Computed values

Ru2CuAl3 (Cmmm) by r2SCAN → unit cell dimension a 4.126 Å, unit-cell parameter b 12.50 Å, c-axis lattice parameter 3.050 Å, density 7.319 g cm⁻³, mean NN distance 2.537 Å, shortest interatomic contact 2.504 Å
strontium tetraborate (SrB₄O₇) (Pmn2₁, No. 31), substitutional N impurity at the O site (N_O) (site 3 of 4), 1 in 28 by HSE06 → unit cell dimension a 10.76 Å, unit-cell parameter b 4.445 Å, c-axis lattice parameter 4.230 Å, ⟨dNN⟩ (dopant site, 2-fold coordination) 1.486 Å, change in average atomic volume 0.724 %